{"formula": "C8H18O4S4", "sg": "C2/c", "xc": "r²SCAN+rVV10", "⟨q_Bader⟩(C) [e]": -0.04, "⟨q_Bader⟩(H) [e]": 0.04, "⟨q_Bader⟩(O) [e]": -1.34, "⟨q_Bader⟩(S) [e]": 1.23}
{"formula": "ThRu2P2", "sg": "Pnma", "xc": "r2SCAN", "⟨q_Bader⟩(Th) [e]": 1.84, "⟨q_Bader⟩(Ru) [e]": -0.31, "⟨q_Bader⟩(P) [e]": -0.61}
{"formula": "Ag2Zn4Ga", "sg": "C2/m", "xc": "r2SCAN", "⟨q_Bader⟩(Ag) [e]": -0.27, "⟨q_Bader⟩(Zn) [e]": 0.12, "⟨q_Bader⟩(Ga) [e]": 0.07}
{"formula": "CaY3Rh8", "sg": "R3m", "xc": "r2SCAN", "⟨q_Bader⟩(Ca) [e]": 1.31, "⟨q_Bader⟩(Y) [e]": 1.68, "⟨q_Bader⟩(Rh) [e]": -0.79}